DFT results

* In₄PdY₅ [No. 123], (110)-oriented surface, 7.4 Å thick layer: HSE06 calculated band-gap energy 0.00 eV
* DyFeSi [P4/nmm]: PBEsol+U (remark: doubtful: the run may have ended in a false, metastable or unconverged electronic or spin state) mean density of states in a window of roughly ±0.4 eV centred on EF 1.496 states/eV per atom, spin polarisation near the Fermi level -40.37 %, largest local spin magnetic moment μ_spin 4.300 μB
* CuAu₂Sc₃ [No. 123], (110)-oriented surface, 9.4 Å thick layer: r²SCAN mean density of states in a window of roughly ±0.2 eV centred on EF 0.846 states/eV per atom
* Al₃Cu₂NiZr₃ [No. 189], (101̄0)-oriented surface, 22.5 Å thick layer: BEEF-vdW mean density of states in a window of roughly ±0.2 eV centred on EF 0.637 states/eV per atom
* Ti₄HfN₅ [No. 71], (010)-oriented surface, 8.6 Å thick layer: r²SCAN calculated band-gap energy 0.00 eV
* ScVB4, (11-20) film, about 8 Å thick: MS1 work function Φ 4.46 eV
* Sn₈NiCoPd₂ [No. 139]: PET-OMat-S (machine-learned potential) mean atomic volume 22.0 Å3/atom
* Zn₄Ag₃PdSr₂ [No. 115]: r2SCAN+SOC mean density of states in a window of roughly ±0.4 eV centred on EF 0.451 states/eV per atom
* ZnCaSiGeN₄ [No. 82]: N12 mean atomic volume 11.7 Å3/atom
* Ga₄P₃Sb [No. 121], (100)-oriented surface, 14.0 Å thick layer: HSE06 calculated band-gap energy 0.42 eV
* Rb2MgCl2I2 [I4/mmm], (100) surface, 12.7 Å film: r²SCAN surface energy per unit area 0.21 J m⁻²
* In₇CuLa₂ [No. 99], Ag at the Cu position, 1 out of 4: PBEsol mean density of states in a window of roughly ±0.4 eV centred on EF 0.426 states/eV per atom
* BaPt4In6 [I-42m]: HSE06 mean density of states in a window of roughly ±0.4 eV centred on EF 0.292 states/eV per atom
* Li₇KO₄ [No. 215]: PBEsol mean atomic volume 9.9 Å3/atom
* PdIrHf₂ [No. 12]: PBEsol calculated band-gap energy 0.00 eV
* KZnSb [P-6m2], In substituting for Zn, 1 in 8: LDA (remark: doubtful) net spin magnetisation per cell 0.089 μB, largest local spin magnetic moment μ_spin 0.005 μB
* ZnCd₃Te₄ [No. 8]: PBEsol heat of formation -0.37 eV/atom
* PbCs₂Br₄ [No. 12]: PBEsol θD from elastic constants 126.3 K
* Ga₈AgCu₃V₂Zr₂ [No. 42]: MACE-MPA-0 (machine-learned potential) transverse wave speed cT in a polycrystalline solid 2.425 km s⁻¹, θD from elastic constants 319.6 K
* BiBa₄Li₄Sb₃ [No. 107]: HSE06 heat of formation -1.08 eV/atom
* Ga₄Ni₂CoCa [No. 166]: r2SCAN+rVV10 mean atomic volume 15.4 Å3/atom
* CuBa₂LiP₂ [No. 187], Zn at the Li position, 1 out of 4: HSE06 (remark: doubtful: a missing or small moment may come from starting with too little spin, or none) calculated electronic gap between occupied and empty levels 0.000 eV, net spin magnetisation per cell 0.000 μB, largest local spin magnetic moment μ_spin 0.000 μB
* aluminum monoselenide [No. 186], freestanding sheet, layer count 2: HSE06@PBE CBM depth below vacuum 3.65 eV
* NaFrH₂ [No. 129]: HISS calculated band-gap energy 3.81 eV